Calculated properties

1. C15 TaV2, Zr_Ta center, 1 out of 8: revTPSS density of states within about 0.4 eV of the Fermi energy 1.405 states/eV per atom
2. Ca6PdSb2 [P-62m]: LDA density of states within about 0.4 eV of the Fermi energy 0.611 states/eV per atom
3. Hf2Ti5N7 [R-3m], Pb_Ti center (site 3 of 3), x_Pb = 20%: PBEsol density of states within about 0.4 eV of the Fermi energy 0.293 states/eV per atom
4. NbMo5W [Pm]: v2-sregTM density of states within about 0.4 eV of the Fermi energy 0.535 states/eV per atom
5. Fe2Pt9Au [P4/mmm], Al_Pt center (site 3 of 4), 1 out of 36: r2SCAN density of states within about 0.4 eV of the Fermi energy 0.697 states/eV per atom, spin polarisation near the Fermi level -14.06 %, net spin magnetic moment per cell 38.8 Bohr magnetons, maximum local spin moment 3.580 Bohr magnetons
6. Hf6C [P-31m]: r2SCAN+SOC density of states within about 0.4 eV of the Fermi energy 0.709 states/eV per atom
7. CaZn [P63/mmc]: PBEsol density of states within about 0.4 eV of the Fermi energy 0.727 states/eV per atom
8. Ru2B3 [P63/mmc], P substituting for B (6-fold site), 1 in 24: HSE06 density of states within about 0.4 eV of the Fermi energy 0.131 states/eV per atom